First-principles data

compound	space group	theory	result
Sr4O(PO4)2	I-42m	r2SCAN meta-GGA	formation energy from the elements -3.05 eV/atom
BiAl2SbO6	P63	r2SCAN+rVV10	formation energy from the elements -2.37 eV/atom
CaBe4CN2	R-3m	HSE06 hybrid DFT	theoretical smallest direct gap 3.28 eV
La2PdAs2	P63/mmc	r2SCAN meta-GGA	formation energy from the elements -1.57 eV/atom